Simulation summary

r²SCAN gives the (11-21)[1-100] symmetric tilt grain boundary in hcp Ti (pulled along its normal at 0 K with the lateral lattice held, 36-site bicrystal 5.1 Å across at its narrowest with boundaries 13 Å apart, 450 eV cutoff, strain counted from the clean bicrystal's length) (remark: a lower structure of the boundary may exist; the cell's two boundaries interact; not fully relaxed) a maximum void radius under 36% tensile strain, atomic radii not subtracted of 3.4 Å and a largest in-plane relative displacement of adjacent atoms at 36% strain of 1.5 Å.
r²SCAN gives interstitial B at the Σ5 (210)[001] symmetric tilt grain boundary in CsCl-type NiAl (one B atom per 0.37 nm² of boundary, pulled along its normal at 0 K with the lateral lattice held, 88-site bicrystal 5.7 Å across at its narrowest with boundaries 14 Å apart, strain counted from the clean bicrystal's length) (remark: not fully relaxed) a maximum void radius under 21% tensile strain, atomic radii not subtracted of 3.1 Å and a largest in-plane relative displacement of adjacent atoms at 21% strain of 2.6 Å.
r²SCAN predicts that an fcc Cu bicrystal with substitutional Pb at its Σ5 (310)[001] symmetric tilt boundary (1 Pb per 0.20 nm² of GB, tension ⊥ GB, 0 K, fixed lateral cell, 40-site bicrystal, min. lateral size 3.6 Å, GB–GB distance 12 Å, ε = 0 at the clean bicrystal's length) (remark: not fully relaxed) has a maximum void radius under 24% tensile strain, atomic radii not subtracted of 2.9 Å and a largest in-plane relative displacement of adjacent atoms at 24% strain of 2.9 Å.